Simulation summary

TcZrBa₂O₆ (I4/mcm) / r2SCAN / density ρ 6.64 g/cc / decomposition energy ΔEd (compound minus competing phases) 9 meV/atom / cohesive energy per atom 6.30 eV per atom
GaCo₄CsSe₆ (F222) / r2SCAN / density ρ 3.99 g/cc / decomposition energy ΔEd (compound minus competing phases) 84 meV/atom / cohesive energy per atom 3.64 eV per atom
MoS2 (C2/m) / PBE / density ρ 4.04 g/cc / decomposition energy ΔEd (compound minus competing phases) 182 meV/atom / cohesive energy per atom 4.85 eV per atom / DOS at EF 0.14 per eV per atom [experimental value: MoS2 (hexagonal, molybdenite, P63/mmc): density 5.06 g/cm³ (288 K); MoS2 (molybdenite-2H, P63/mmc): cohesive energy 1488.1 kJ/mol, or 5.1411 eV per atom (298 K, enthalpy of atomisation from thermochemical data)]
ZrCl₂ (P-3m1) / r2SCAN+D4 / density ρ 4.15 g/cc / DOS at EF 0.329 per eV per atom